monoclinic Pt2Fe2O7 (space group P21/c) was studied in PBEsol+DMFT at 600 K with no U on the anions, where its DMFT absorption onset (α = 5 μm⁻¹) in the insulating state equals 1.3 eV, its α(633 nm) from DMFT equals 15.9 per μm, its DMFT reflectance at 633 nm equals 30 %, its paramagnetic-phase gap from DMFT optics equals 0.7 eV and its solar-weighted absorptance of a 200 nm layer from dynamical mean-field theory equals 73 %.

FeZnGa2 (space group P42/mnm) was studied in r2SCAN meta-GGA, where its magnetization M equals 0.0 μB per atom.